Calculations on atomic Cl adsorbed on Ru(0001) precovered with 9.8 O per nm² (1.02 nm² cell) with rev-vdW-DF2 yield a d_min(Cl–Ru), adsorbate Cl to surface Ru of 2.49 Å. Calculations on an O atom (bonded to 1 In and 2 Ga; 2.37 Å from the defect) at interstitial H (charge +1; as a hydroxyl; nearest metals Ga at 2.5 Å, In at 2.6 Å, Ga at 2.6 Å, Ga at 2.7 Å and In at 2.8 Å) in a-InGaO (In:Ga = 1:5) with DFT-r2SCAN (remark: such values missed their lab check; a learned potential made the glass) yield a ¹⁷O C_Q of 4.79 MHz and a quadrupolar asymmetry of 0.61. Calculations on polar orthorhombic (Pca21) ZrO2 with Sr on 6.25% of the cation sites and compensating vacancies on 3.12% of the O sites (clamped to the polar phase's (001) plane at +2% biaxial strain, in its own lowest orientation, one quasi-random Zr30Sr2O62 cell) with DFT-PBEsol (remark: not checked against measurements) yield a pseudocubic short-axis length of 5.006 Å, an intermediate pseudocubic lattice constant of 5.158 Å and a largest pseudocubic lattice parameter of 5.384 Å. With DFT-r2SCAN, we obtain for iridium diffusion by exchange with a vacancy in NiAl intermetallic [Pm-3m] (occupying the Ni lattice site, associated with a missing Ni atom) (remark: not checked against measurements) a binding energy of the solute–vacancy pair (positive values mean binding) of 0.07 eV. Calculations on an O atom (bonded to 2 In, 1 Ga and 1 Zn; 3.83 Å from the defect) at an O vacancy (charge +2; the missing O was bonded to 1 In, 1 Ga and 2 Zn; nearest metals Ga at 2.3 Å, Zn at 2.3 Å, Zn at 2.5 Å, In at 2.6 Å and Zn at 3.1 Å) in amorphous phase of In-Ga-Zn-O with 3:2:1 cation stoichiometry with HSE06 on r2SCAN geometries (remark: such values missed their lab check; a learned potential made the glass) yield a ¹⁷O C_Q of 2.31 MHz. Calculations on HfS₂ (P-3m1) with 4.17% of the Hf sites occupied by Nb (6.2×10²⁰ cm⁻³) (bulk layered crystal, periodic array of neutral dopants, at the undoped r2SCAN+rVV10 lattice, site symmetry 2/m, no spin-orbit coupling) with TASK on r2SCAN+rVV10 geometries (remark: not checked against measurements; another form is close in energy, and other methods may prefer it) yield a computed average energy of the lowest in-gap majority-spin Nb d state, referenced to the valence band maximum of 1.00 eV, a computed bottom of the lowest majority-spin Nb d level in the gap (above the valence band edge) of 0.95 eV, a computed top of the lowest in-gap Nb d level in the majority-spin channel, above the VBM of 1.03 eV, a filling of the lowest in-gap Nb d level (majority spin) of 100 % and a share on Nb of the lowest majority-spin Nb d level in the gap of 62 %. With DFT-HSE06, we obtain for an As dangling bond (backed by one Al, one Ga and one In) with added SH near the interface of Al2O3 on As-terminated In0.5Ga0.5As(001) (0.8 Å into the In0.5Ga0.5As from interface 2, the lower As-terminated (001) face of In0.5Ga0.5As against Al2O3) (remark: one site in one model; the defect moves or rebonds away from this site; the site was built around H, so may be tight; a lower structure may be missing; the passivant also bonds to other atoms; includes a wider rearrangement of the stack; a nearby site is lower; a lower state of another sort isn't counted; not checked against measurements) a passivation reaction energy (negative if exothermic) exchanging atoms with orthorhombic S8 and H2 molecules (Fermi level at mid-gap of In0.5Ga0.5As) of -0.28 eV and a passivation energy E_pass (H₂S in, 1/2 H₂ out, negative = exothermic) at midgap Fermi level of In₀.₅Ga₀.₅As of 0.14 eV. Calculations on a C atom (bonded to 3 H and C; C-C 1.52 Å) of intact adsorbed Ru(EtCp)2 on bare Mo(110) (coverage 0.89 per nm²) with r2SCAN on r2SCAN+rVV10 geometries (remark: partly dissociated, with a bond stretched by over 18%) yield a ground-state Bader charge of C of 0.00 e, a net Bader charge of the core-ionized carbon atom, core-hole charge included of -1.13 e and a screening electrons gained by the adsorbate with the core hole (Bader count, which overstates charge transfer) of 0.59. With LAK on r2SCAN geometries, we obtain for a Ga atom (bonded to 3 O and 1 H; to 4 O without the defect; 1.76 Å from the defect) at an O vacancy holding one H (charge +1; as H on metal; the missing O was bonded to 1 In and 2 Ga; nearest metals Ga at 1.9 Å, Ga at 1.9 Å, In at 2.4 Å, In at 3.4 Å and Ga at 3.5 Å) in a-InGaO (In:Ga = 1:1) (remark: such values missed their lab check; a learned potential made the glass) a nuclear quadrupole coupling constant C_Q of ⁷¹Ga of 29.7 MHz. With PBEsol on HSE06 geometries, we obtain for a manganese-for-gallium substitution complexed with fluorine in an interstitial position in wurtzite GaN [P6₃mc] (charge +1, spin 1, about Cs symmetry, nucleus: Ga with 4 N at 1.92 to 1.97 Å, 3.22 Å from the atom with the most spin, mean of 2 alike) (remark: may be spin-contaminated) a C_Q(⁶⁹Ga) of 15.5 MHz and a Voronoi spin population of the atom of 0.006 electrons. With HISS, we obtain for N on Si's site near the interface of SiO2 on Si(001) (2.9 Å into the Si from interface 2, at a site bonded to 4 Si) (remark: one site in one model; the same calculation in HSE06 missed its lab check) a trap energy E_T − E_V for the +1/0 transition, referenced to the Si valence band of 0.23 eV and a trap energy E_T − E_V for the 0/-1 transition, referenced to the Si valence band of 1.19 eV. Calculations on water attack facilitated by NH₃(aq) on the SiN_x model cluster Si(NHSiH₃)(NH₂)₂-NH₂ with rupture of the Si–N bond (associative attack at 1 molar etchant, with 3 more water molecules included explicitly) with r2SCAN-D4/SMD//B3LYP-D4 (remark: this method missed its lab check; the change with temperature is unreliable; ωB97M-V's Si-N barriers are far below those from measured etch rates) yield a log10 of the Eyring rate constant per bond (s⁻¹) at 80 °C and 1 M etchant of 3.5. Calculations on a freestanding 0.42 nm thick membrane with (110) surface orientation, made of OsAl intermetallic [Pm-3m] (number of atomic layers: 2, T: 300 K, transport axis: [1-10]) with DFT-r2SCAN (remark: not checked against measurements) yield a ballistic-limit G/W of 7.13 G₀/nm, a Sharvin conductance per unit area of 1.30 ×10¹⁵ S/m², a Sharvin conductance per unit area relative to the bulk value of 0.960 and a bulk-normalized conductivity (CRTA, same τ as bulk) of 0.553. With PBEsol on HSE06 geometries, we obtain for an aluminum-for-silicon substitution complexed with a beryllium-for-silicon substitution in 4H-SiC (4H polytype, charge 0, spin 1/2, on the hexagonal site of Si and the quasi-cubic site of Si, about Cs symmetry, nucleus: Si with 4 C at 1.87 to 1.90 Å, 1.87 Å from the atom with the most spin, mean of 2 alike, the higher in isotropic coupling's size of 2 such) (remark: the ground state is unsure; a mean over unlike nuclei or directions; may be spin-contaminated) a Voronoi spin population of the atom of 0.003 electrons. With r2SCAN ΔSCF on HSE06+D3(BJ) geometries, we obtain for an O atom (bonded to 4 Hf at 2.09 to 2.39 Å; 4.6 Å from the defect's centre; 5.1 Å into the amorphous HfO2 from the other interface) at an O vacancy (charge +2; 4.2 Å into the amorphous HfO2 from the interface) in a stack of HfO₂ (amorphous) on MoS₂ (monolayer) (remark: atoms' shifts narrowly missed their lab check; one small model of the interface) an E_B − ⟨E_B⟩ for O 1s (average taken inside the amorphous HfO₂ without the defect) of 0.78 eV. Calculations on an ordered monolayer of the thiol C12H23F3S (R-SH → RS* + ½ H2, R = 12,12,12-trifluorododecyl) on bare (111)-oriented nickel surface (coverage 3.85 molecules nm⁻², 1 per surface cell) with r2SCAN+rVV10 on rev-vdW-DF2 geometries (remark: not checked against measurements) yield an energy of reaction per attached molecule starting from the unfunctionalised substrate and the gas (negative if downhill) of -2.84 eV and a surface work function prior to functionalisation of 5.00 eV.